First-principles data

We ran r²SCAN + Boltzmann transport on SnP [I4mm, no. 107] (remark: this method missed its lab check) and found that its electron-phonon resistivity at 673 K along [100] is 14.6 μΩ-cm, its electron-phonon resistivity at 673 K along [001] is 112 μΩ-cm and its ρph,avg at 673 K (average over directions) is 20.5 μΩ-cm.

We ran RPBE + Boltzmann transport on AlB2-type TaB2 [P6/mmm] (remark: the same calculation in r2SCAN missed its lab check) and found that its electron-phonon resistivity at 673 K along [100] is 31.6 μΩ-cm, its electron-phonon resistivity at 673 K along [001] is 30.8 μΩ-cm and its ρph,avg at 673 K (average over directions) is 31.3 μΩ-cm.

When Hf2Si [I4/mcm, no. 140] is calculated with RPBE + Boltzmann transport (remark: the same calculation in r2SCAN missed its lab check), the electron-phonon resistivity at 673 K along [100] is 85.0 μΩ-cm, the electron-phonon resistivity at 673 K along [001] is 31.1 μΩ-cm and the ρph,avg at 673 K (average over directions) is 53.9 μΩ-cm.

When C14 Laves phase Cu3Mg2Si is calculated with PBEsol + Boltzmann transport (remark: the same calculation in r2SCAN missed its lab check), the electron-phonon resistivity at 673 K along [100] is 24.5 μΩ-cm, the electron-phonon resistivity at 673 K along [001] is 10.7 μΩ-cm and the ρph,avg at 673 K (average over directions) is 17.2 μΩ-cm.

When Cu2SrSi2 [I4/mmm, no. 139] is calculated with PBEsol + Boltzmann transport (remark: the same calculation in r2SCAN missed its lab check), the electron-phonon resistivity at 673 K along [100] is 27.3 μΩ-cm, the electron-phonon resistivity at 673 K along [001] is 17.9 μΩ-cm and the ρph,avg at 673 K (average over directions) is 23.2 μΩ-cm.

When Al2Zn2Ca [I4/mmm, no. 139] is calculated with r²SCAN + Boltzmann transport (remark: this method missed its lab check), the electron-phonon resistivity at 673 K along [100] is 18.8 μΩ-cm, the electron-phonon resistivity at 673 K along [001] is 25.7 μΩ-cm and the ρph,avg at 673 K (average over directions) is 20.7 μΩ-cm.

We ran r²SCAN + Boltzmann transport on AlV2C MAX phase [P6_3/mmc, no. 194] (remark: this method missed its lab check) and found that its electron-phonon resistivity at 673 K along [100] is 36.2 μΩ-cm, its electron-phonon resistivity at 673 K along [001] is 152 μΩ-cm and its ρph,avg at 673 K (average over directions) is 48.5 μΩ-cm.

When CaCu2Ge2 [I4/mmm] is calculated with PBEsol + Boltzmann transport (remark: the same calculation in r2SCAN missed its lab check), the electron-phonon resistivity at 673 K along [100] is 28.7 μΩ-cm, the electron-phonon resistivity at 673 K along [001] is 16.5 μΩ-cm and the ρph,avg at 673 K (average over directions) is 23.1 μΩ-cm.